## Ca4IrZn [C2/c]
r2SCAN results
stiffness coefficient c11: 63.8 GPa
stiffness coefficient c12: 10.4 GPa
stiffness coefficient c13: 14.6 GPa
stiffness coefficient c22: 59.3 GPa
stiffness coefficient c23: 18.6 GPa
stiffness coefficient c33: 63.0 GPa

## MnCrSbF6 [C2/c]
HSE06 results
calculated Eg^dir: 2.36 eV
calculated fundamental gap including spin–orbit effects: 2.27 eV

## CsZnP3O9 [R3]
HSE06 results
calculated Eg^dir: 7.03 eV
calculated fundamental gap including spin–orbit effects: 7.00 eV

## sodium beryllium fluoroborate (NaBe2(BO3)F2) [C2]
r²SCAN with spin–orbit coupling results
valence-band spin splitting: 0.00 meV
CB spin splitting: 0.00 meV